First-principles data

Formula; Space group; System; Method; Remark; Surface energy σ [J/m2]
ordered PdTe₀.₅Se₁.₅(100) slab; P2₁, #4; 6.1-Å-thick slab; r²SCAN; doubtful: it includes the strain energy of another functional's geometry; 0.27
epsilon-dititanium nitride(001) slab; -; 4.5-Å-thick slab; PET-MAD-S 1.6 (machine-learned potential); -; 3.00
InAl₂AsSb₂(010) slab; Cm, #8; 8.7-Å-thick slab; revTPSS; doubtful: it includes the strain energy of another functional's geometry; 0.50
TiGeSi(010) slab; Fdd2, #43; 8.6-Å-thick slab; rev-vdW-DF2; doubtful: it includes the strain energy of another functional's geometry; 1.91